Computed values

## monoclinic CaSn(AsO₄)₂ in C2/m
r²SCAN with independent particles and HSE06's gap, at 589 nm results
birefringence at 589 nm, if that lies below the direct gap: 0.059
refractive index at 589 nm, if that lies below the direct gap: 1.78

## RbMoAsO6 in Ima2
r²SCAN with independent particles and HSE06's gap, at 589 nm results
birefringence at 589 nm, if that lies below the direct gap: 0.099
refractive index at 589 nm, if that lies below the direct gap: 2.23

## tetragonal NaBa₂CuO₄ in I4/mmm
r²SCAN+rVV10 with independent particles and HSE06's gap, at 589 nm results
birefringence at 589 nm, if that lies below the direct gap: 0.315
refractive index at 589 nm, if that lies below the direct gap: 2.13

## tetragonal Hg₂SnF₄ in I4/m
r²SCAN+rVV10 with independent particles and HSE06's gap, at 589 nm results
birefringence at 589 nm, if that lies below the direct gap: 0.554
refractive index at 589 nm, if that lies below the direct gap: 2.42